First-principles data

formula & symmetry & case & method & result \\
\hline
TaCo2Al & Fm-3m & Mn substituting for Ta, 1 in 8 & DFT-r2SCAN & electronic DOS in a window of about ±0.4 eV centered on the Fermi energy 0.252 states/eV per atom; spin polarization near E$_F$ 95.43 %; net spin magnetisation per cell 18 μB; maximum local spin moment 3.555 μB \\
HfNb$_2$S$_8$Sn & P2/m & neutral antisite tin on the sulfur sublattice (Sn$_\text{S}$) (next to 1 Nb and 2 Sn), 24-atom cell & r2SCAN+D3(BJ) & electronic DOS in a window of about ±0.4 eV centered on the Fermi energy 0.336 states/eV per atom \\